Calculated properties

Calculations on interstitial H in amorphous Ga2O3 (180-atom sample no. 6, Fermi level at the conduction band minimum, against ½H2) with HISS (remark: a learned potential made the glass; not checked against measurements; includes a lasting rearrangement of the glass) yield a minimum formation energy across sites in the -1 charge state (O–H configuration with two electrons trapped nearby) of -0.51 eV.